Calculated properties

compound  space group  system  theory  substitution energy [eV]
trigonal NbS (niobium monosulfide)  P3m1  boron replacing sulfur, 1-in-18 replacement  r²SCAN  0.55